First-principles data

At the DFT (r2SCAN) level, CsOsTeO6 [Imma, no. 74] shows an electron effective mass along [001] of 0.88 m_e, an effective electron mass in the b direction of 1.2 m_e and an effective electron mass in the a direction of 2.0 m_e.
At the r2SCAN+U level, Ca2CoIrO6 [P21/c] shows an energy separation to the next valence band of the same spin of 0.00 eV.
According to DFT (r2SCAN), Y5Ag4Au [P4/mmm, no. 123] has a partial DOS of Y 4d states at E_F per eV and Y atom of 0.73, a partial DOS of Ag 4d states at E_F per eV and Ag atom of 0.054 and a partial DOS of Au 5d states at E_F per eV and Au atom of 0.070.
According to DFT (r2SCAN), BaCaTi2O6 [Amm2] has a 5p orbital population per Ba atom (occupied states) of 5.9, a normalized first moment of the occupied Ba 5p projected density of states about the VBM of -10.53 eV, a 3d orbital population per Ti atom (occupied states) of 2.0, a normalized first moment of the occupied Ti 3d projected density of states about the VBM of -3.29 eV, a 2p orbital population per O atom (occupied states) of 5.1 and a normalized first moment of the occupied O 2p projected density of states about the VBM of -2.43 eV.
According to DFT (r2SCAN), NiSn [Pbam, no. 55] has a lightness in the CIE L*a*b* color space of 76, a colour parameter a* of 2, a b* coordinate in CIELAB colour space of 8 and a C*_ab of 8.
At the DFT (r2SCAN) level, NiAuSn [Pnma] shows an avg. Bader vol. (Ni) of 12.0 Å^3, an avg. Bader vol. (Au) of 22.5 Å^3 and an avg. Bader vol. (Sn) of 18.2 Å^3.
At the r2SCAN+U level, zinc-blende cobalt monoxide shows a 3d orbital population per Co atom (occupied states) of 7.2, a normalized first moment of the occupied Co 3d projected density of states about the VBM of -2.77 eV, a 2p orbital population per O atom (occupied states) of 5.3 and a normalized first moment of the occupied O 2p projected density of states about the VBM of -3.80 eV.
At the DFT (r2SCAN) level, La5Y6Sc [C2/m] shows a 3d orbital population per Sc atom (occupied states) of 1.6 and a Sc 3d-band center vs. E_F (occupied states) of -0.74 eV.